When Be2 F3 I1 (Cm, No. 8) (uniaxial ε_[010] = +1.5%, ε⊥ = 0) is calculated with HSE06+D3, the mean distance to the nearest neighbour is 1.707 Å, the shortest distance from Be to its first shell of neighbours is 1.553 Å and the longest distance from Be to its first shell of neighbours is 1.572 Å.

We ran DFT-PBEsol on β-Ga2Se3 (Cc) (+5.4% shear strain between [100] and [010]) and found that its hole mass (harmonic mean over directions) is 0.279 m_e, its energy relative to the unstrained cell is 5.474 meV/atom and its shear stress is 1.327 GPa.

When ordered TaSe₀.₂₅S₂.₇₅ (Pm, No. 6) (+1% equibiaxial strain in (010)) is calculated with HSE06+D3(BJ), the computed smallest direct gap is 0.622 eV.

When C₁₈H₁₂Br₄ (P1̄, No. 2) (+1.2% equibiaxial strain in (001)) is calculated with rVV10, the energy relative to the unstrained cell is 0.212 meV/atom and the mean in-plane stress, positive in tension is 0.209 GPa.